the gas-phase dissociative ionization e⁻ + Bi(OH)2 → Bi(OH) + OH⁺ + 2 e⁻
functional: ωB97M-V//ωB97X-D3(BJ)
remark: not checked against measurements
thermochemical reaction threshold ΔE(0 K): 15.70 eV

e + SF₂Br → F + SFBr+ + 2e (dissociative ionization, gas phase)
functional: ωB97M-V//ωB97X-D3(BJ)
remark: not checked against measurements
thermochemical reaction threshold ΔE(0 K): 11.55 eV

gas-phase dissociative ionization e⁻ + TeH(tBu) → Te(tBu) + H⁺ + 2 e⁻
functional: PBE0-D3(BJ)//ωB97X-D3(BJ)
remark: not checked against measurements
thermochemical reaction threshold ΔE(0 K): 16.30 eV

dissociative attachment process e + SO₂Br₂ → O + SOBr₂⁻ in the gas phase
functional: B2GP-PLYP-D3(BJ)//ωB97X-D3(BJ)
remark: not checked against measurements
thermochemical reaction threshold ΔE(0 K): 1.14 eV

the gas-phase dissociative ionization e⁻ + LaCl3 → LaCl2⁺ + Cl + 2 e⁻
functional: CCSD(T)//ωB97X-D3(BJ)
remark: not checked against measurements
thermochemical reaction threshold ΔE(0 K): 11.21 eV

gas-phase dissociative ionization e⁻ + ReO2(NMe2) → ReO2 + NMe2⁺ + 2 e⁻
functional: ωB97M-V//ωB97X-D3(BJ)
remark: not checked against measurements; a ground state's spin is unsure; the ion is taken intact, though it has a lower isomer
thermochemical reaction threshold ΔE(0 K): 13.27 eV

dissociative attachment process e + SeO₂(OH) → O + SeO(OH)⁻ in the gas phase
functional: ωB97M-V//ωB97X-D3(BJ)
remark: not checked against measurements
thermochemical reaction threshold ΔE(0 K): 1.01 eV

gas-phase dissociative electron attachment e⁻ + SeMe(CF3) → Se(CF3)⁻ + CH3
functional: PBE0-D3(BJ)//ωB97X-D3(BJ)
remark: not checked against measurements
thermochemical reaction threshold ΔE(0 K): -0.06 eV

dissociative attachment process e + HfF₃Cl → Cl + HfF₃⁻ in the gas phase
functional: ωB97M-V//ωB97X-D3(BJ)
remark: not checked against measurements
thermochemical reaction threshold ΔE(0 K): 4.09 eV

gas-phase dissociative electron attachment e⁻ + tBuNHNH2 → (CH3)2CNHNH2 + CH3⁻, parent molecule: tert-butylhydrazine
functional: B2GP-PLYP-D3(BJ)//ωB97X-D3(BJ)
remark: not checked against measurements
thermochemical reaction threshold ΔE(0 K): 3.38 eV

gas-phase dissociative electron attachment e⁻ + Hf(NMe2)2(OiPr) → Hf(NMe2)2⁻ + OiPr
functional: r2SCAN-D4//ωB97X-D3(BJ)
remark: not checked against measurements
thermochemical reaction threshold ΔE(0 K): 4.99 eV

dissociative electron attachment to gas-phase TaCl₅(NH₃) yielding Cl⁻ and TaCl₄(NH₃)
functional: PBE0-D3(BJ)//ωB97X-D3(BJ)
remark: not checked against measurements
thermochemical reaction threshold ΔE(0 K): 0.24 eV

the gas-phase dissociative electron attachment e⁻ + RuCl2(CO)2 → RuCl2(CO)⁻ + CO
functional: ωB97M-V//ωB97X-D3(BJ)
remark: not checked against measurements
thermochemical reaction threshold ΔE(0 K): -1.76 eV

electron-impact ion-pair formation from gas-phase SiH₂Br giving SiHBr⁺ and H⁻
functional: r2SCAN-D4//ωB97X-D3(BJ)
remark: not checked against measurements
thermochemical reaction threshold ΔE(0 K): 10.81 eV

gas-phase ion-pair formation e⁻ + IrCp(CO)(PH3) → Ir(CO)(PH3)⁺ + Cp⁻ + e⁻
functional: PBE0-D3(BJ)//ωB97X-D3(BJ)
remark: not checked against measurements
thermochemical reaction threshold ΔE(0 K): 9.76 eV

dissociative attachment process e + InHBr → Br + InH⁻ in the gas phase
functional: r2SCAN-D4//ωB97X-D3(BJ)
remark: not checked against measurements
thermochemical reaction threshold ΔE(0 K): 2.01 eV

gas-phase electron-impact dissociative ionization e + SiF(OH)₂ → SiF(OH)⁺ + OH + 2e
functional: B2GP-PLYP-D3(BJ)//ωB97X-D3(BJ)
remark: not checked against measurements
thermochemical reaction threshold ΔE(0 K): 13.18 eV

gas-phase dissociative electron attachment e⁻ + Co(CO)2(NO)(CNMe) → Co(CO)2(CNMe)⁻ + NO, CNMe: methyl isocyanide
functional: B2GP-PLYP-D3(BJ)//ωB97X-D3(BJ)
remark: not checked against measurements; the double hybrid and the other functionals disagree
thermochemical reaction threshold ΔE(0 K): -2.22 eV

gas-phase dissociative ionization e⁻ + GaMe2(vinyl) → GaMe2 + C2H3⁺ + 2 e⁻
functional: r2SCAN-D4//ωB97X-D3(BJ)
remark: not checked against measurements
thermochemical reaction threshold ΔE(0 K): 12.10 eV

e + SbOCl₂ → O + SbCl₂+ + 2e (dissociative ionization, gas phase)
functional: r2SCAN-D4//ωB97X-D3(BJ)
remark: not checked against measurements
thermochemical reaction threshold ΔE(0 K): 11.47 eV

gas-phase dissociative electron attachment e⁻ + Se2 → Se⁻ + Se, parent molecule: diselenium
functional: B2GP-PLYP-D3(BJ)//ωB97X-D3(BJ)
remark: not checked against measurements
thermochemical reaction threshold ΔE(0 K): 1.40 eV

the gas-phase dissociative electron attachment e⁻ + ZrCl4(PH3) → ZrCl4⁻ + PH3
functional: r2SCAN-D4//ωB97X-D3(BJ)
remark: not checked against measurements
thermochemical reaction threshold ΔE(0 K): -1.13 eV

the gas-phase dissociative ionization e⁻ + MeCHO → CH2CHO + H⁺ + 2 e⁻, parent molecule: acetaldehyde
functional: PBE0-D3(BJ)//ωB97X-D3(BJ)
thermochemical reaction threshold ΔE(0 K): 17.52 eV

gas-phase dissociative ionization e⁻ + NEtMe → C2H5⁺ + NMe + 2 e⁻, parent molecule: ethylmethylaminyl radical
functional: r2SCAN-D4//ωB97X-D3(BJ)
remark: not checked against measurements
thermochemical reaction threshold ΔE(0 K): 11.16 eV